ordered K0.5Rb1.5NiO2 (Amm2, orthorhombic) by PBE -> speed of sound (longitudinal, polycrystalline) 3.436 km s⁻¹, transverse sound velocity vt of the polycrystalline aggregate 1.870 km s⁻¹, θD from the mean sound velocity 218.2 K
zincblende InN by PBEsol+D3(BJ) -> speed of sound (longitudinal, polycrystalline) 5.495 km s⁻¹, transverse sound velocity vt of the polycrystalline aggregate 2.708 km s⁻¹, θD from the mean sound velocity 365.8 K; vs observed: InN (wurtzite, P63mc): Debye temperature 660 K (calorimetric, calorimetry)
ordered Ba0.25Sr0.75S (Pm-3m, cubic) by PBE -> speed of sound (longitudinal, polycrystalline) 4.812 km s⁻¹, transverse sound velocity vt of the polycrystalline aggregate 2.829 km s⁻¹, θD from the mean sound velocity 302.3 K
Rh2NiPtPb8 (P422, tetragonal) by PBE -> speed of sound (longitudinal, polycrystalline) 2.926 km s⁻¹, transverse sound velocity vt of the polycrystalline aggregate 1.405 km s⁻¹, θD from the mean sound velocity 165.1 K